DFT results

1. ordered Hf1.5Ti1.5Au (Pmma, orthorhombic), 2/2 superlattice: r²SCAN mass density 11.81 g/cm3, average nearest-neighbor distance ⟨d_NN⟩ 2.868 angstrom, a-axis length 4.368 angstrom, lattice constant b 7.995 angstrom, lattice constant c 8.637 angstrom, average nearest-neighbor distance around Hf (CN = 12) 3.039 angstrom
2. 4H-SiC (P63mc): r²SCAN calculated bandgap energy 2.6 eV [measured: band gap 3.25 eV (4H, indirect)]
3. ordered Al0.5Ga0.5Te (P4/mmm, tetragonal), 3/3 superlattice: r²SCAN mean atomic volume 25 Å³ per atom
4. Mn3RhTi2Zr2 (P4mm, tetragonal), 2/2 superlattice: PET-OMat-S (machine-learned potential) (remark: doubtful: it relaxed to a cell whose proportions differ from the given one's by over 8%) compression modulus 148 GPa
5. CsP2RbZn2 (P-3m1, trigonal): SCAN+rVV10 calculated bandgap energy 0.8 eV
6. Al5Ir (P4/mmm, tetragonal): LDA formation enthalpy -0.3 eV/atom
7. C2Ru (Pmmn, orthorhombic): TM (remark: doubtful: it relaxed to a cell whose proportions differ from the given one's by over 8%) mean atomic volume 9 Å³ per atom
8. InScSeTe (Pm, monoclinic), 1/1 superlattice: r²SCAN formation enthalpy -1.0 eV/atom
9. In3Ni4Sn3 (P2/m, monoclinic), 1/1 superlattice: SG4 N(E) within ~0.4 eV of E_F 0.407 states/eV per atom
10. Ag2SSiTe2 (Cmc2_1, orthorhombic): SCAN calculated bandgap energy 0.8 eV
11. Ge2LuY (Pbcm, orthorhombic), 2/2 superlattice: N12 N(E) within ~0.4 eV of E_F 0.474 states/eV per atom
12. MgCdAt4 (P2221), 2 + 2 superlattice: PBEsol mean atomic volume 43 Å³ per atom
13. BCuHg2S2Se2 (P-4, tetragonal), 2/2 superlattice: r²SCAN mean atomic volume 21 Å³ per atom
14. AgCuMgSnTe4 (P222, orthorhombic), 1/1 superlattice: r²SCAN formation enthalpy -0.4 eV/atom
15. Ga4SSe4Te (Imm2, orthorhombic), 1/1 superlattice: r²SCAN+rVV10 photon energy at which the absorption coefficient reaches 10 μm⁻¹ 3.005 eV, 589 nm reflectivity 22.15 %, refractive index n (λ = 589 nm) 2.778, Im(ñ) at 589 nm 0.005, refractive index n (λ = 193 nm) 1.960, Im(ñ) at 193 nm 1.938
16. cesium manganese bromide (CsMnBr3) (P6_3/mmc, hexagonal): PBEsol (remark: not the ground state) net spin moment 1.0 μ_B/atom
17. CoNbSi (F-43m, cubic): PBEsol (remark: doubtful) static k value 33
18. AuNi2Pd3 (Cmmm, orthorhombic): PBEsol mean atomic volume 14 Å³ per atom
19. AlGaMgSe4 (P2, monoclinic), 2/2 superlattice: PBEsol conduction-band effective mass 0.18 mₑ
20. LiNbRuPb (F-43m): SevenNet-0+D3(BJ) (machine-learned potential) formation enthalpy 0.0 eV/atom
21. tungsten disulfide (WS2) (R-3m, rhombohedral): mTASK N(E) within ~0.4 eV of E_F 0.346 states/eV per atom
22. Al2NiSc (Cmcm, orthorhombic): rVV10 calculated bandgap energy 0.0 eV
23. PbSeTeZn, sheet, 180°-twisted bilayer with Se in the hollow position: v2-sregTM calculated direct gap E_g,dir 1.273 eV
24. Al2AsInNP (Pc, monoclinic), 2/2 superlattice: PBEsol 589 nm reflectivity 28.90 %, refractive index n (λ = 589 nm) 3.284, Im(ñ) at 589 nm 0.349, refractive index n (λ = 193 nm) 1.545, Im(ñ) at 193 nm 2.510